Computed values

We ran HISS on O_i in a-In-Ga-O (In:Ga = 1:1) (Fermi energy at the conduction band edge, ½O₂ reference, site relaxing to an O–O peroxide dimer in the 0 charge state, with Ga at 1.91 Å and In at 2.34 Å on one end, two In at 2.13 and 2.28 Å on the other) (remark: a learned potential made the glass; not checked against measurements, and a related check on crystals missed; a single hole may be bound too weakly; one site in one model; includes a lasting rearrangement of the glass) and found that its E_f (q = -1) is -0.31 eV. When CH₃C(C)C(C)CH₃* on Ru(10-11) is calculated with r²SCAN+rVV10//rev-vdW-DF2 (remark: the same calculation in rev-vdW-DF2 missed its lab check), the formation energy referenced to gas-phase CH₄ and H₂ is 4.06 eV. When Mo(CO)₄* on Mo(321) is calculated with r²SCAN+rVV10//rev-vdW-DF2 (remark: the same calculation in rev-vdW-DF2 missed its lab check), the formation energy w.r.t. Mo(s) + CH₄(g) + H₂O(g) + H₂(g) is 3.35 eV. We ran HISS on N on O's site in amorphous In-Ga-Zn oxide (In:Ga:Zn = 2:1:3) (at an O site originally bonded to Ga at 1.86 Å, Zn at 1.99 Å, Zn at 2.07 Å, In at 2.24 Å, Fermi level at the conduction band minimum, against ½N2 and ½O2) (remark: a learned potential made the glass; not checked against measurements, and a related check on crystals missed; a single hole may be bound too weakly; one site in one model) and found that its E_f (q = 0) is 5.01 eV. When AlF₂* on Ir(111) is calculated with r²SCAN+rVV10//rev-vdW-DF2 (remark: the same calculation in rev-vdW-DF2 missed its lab check), the formation energy E_f with respect to solid aluminum and gaseous HF and H₂ is -4.50 eV. When fluorine interstitial in a-InGaZnO₄ (site of a twofold-coordinated fluoride anion at charge -1, F–Ga and F–In distances of 1.93 and 2.13 Å respectively, Fermi energy at the conduction band edge, with respect to ½F₂) is calculated with DD-PBE0 (remark: a learned potential made the glass; not checked against measurements; one site in one model), the E_f (q = -1) is -3.91 eV. When atomic H adsorbed on Si-terminated tetragonal MoSi2(112) precovered with 8.1 Cl per nm² (1.24 nm² cell) is calculated with optB88-vdW//rev-vdW-DF2 (remark: the same calculation in rev-vdW-DF2 missed its lab check on clean surfaces; the surface itself rearranges; the layer has a lower arrangement that the search missed; may include a further rebuilding of the surface), the formation energy relative to H₂(g) is -0.14 eV and the adsorption energy difference from the bare surface (positive if weaker) is 0.39 eV. We ran RPBE//rev-vdW-DF2 on adsorbed CH₃N(C)CH₂C on Al/Co-terminated CoAl(110) (remark: the same calculation in rev-vdW-DF2 missed its lab check) and found that its formation energy relative to CH₄(g), NH₃(g) and H₂(g) is 5.36 eV.